m-HfO2, pair made of a W substitutional on Hf and a Sn substitutional on Hf (WHf–SnHf), charge -2, spin 1, about C1 symmetry, nucleus: O with 3 Hf at 2.08 to 2.35 Å and 1 W at 2.21 Å, 2.21 Å from the atom with the most spin
functional: HSE06
¹⁷O hyperfine coupling (A_xx + A_yy + A_zz)/3: -0.46 MHz
anisotropic part b of the ¹⁷O hyperfine interaction (A∥ = a_iso + 2b): -2.26 MHz
quadrupolar coupling constant χ of oxygen-17: -1.84 MHz
asymmetry of the EFG tensor: 0.65
Voronoi atomic spin population ρ: 0.045 electrons
p-orbital spin population in the atom's PAW sphere: 0.007 electrons

α-Al2O3 (space group R-3c, #167), Co interstitial (Co_i), charge +2, spin 3/2, about Ci symmetry, nucleus: O with 4 Al at 1.90 to 2.08 Å and 1 Co at 1.99 Å, 1.99 Å from the atom with the most spin, mean of 4 alike
functional: HSE06
¹⁷O hyperfine coupling (A_xx + A_yy + A_zz)/3: -14.6 MHz
anisotropic part b of the ¹⁷O hyperfine interaction (A∥ = a_iso + 2b): -3.96 MHz
quadrupolar coupling constant χ of oxygen-17: 1.93 MHz
asymmetry of the EFG tensor: 0.38
Voronoi atomic spin population ρ: 0.063 electrons
s-projected spin magnetization within the atom's PAW sphere: 0.005 electrons

monoclinic ZrO2, pair made of a Cl substitutional on O and a Ca substitutional on Zr (ClO–CaZr), charge 0, spin 1/2, on the O site with 3 Zr at a mean 2.09 Å, about C1 symmetry, nucleus: O with 3 Zr at 2.06 to 2.18 Å, 2.44 Å from the atom with the most spin
functional: r²SCAN on HSE06 geometries
remark: this charge is never the stable one; in a test radical the isotropic part was over 25% off the all-electron value
¹⁷O hyperfine coupling (A_xx + A_yy + A_zz)/3: -27.2 MHz
anisotropic part b of the ¹⁷O hyperfine interaction (A∥ = a_iso + 2b): -17.3 MHz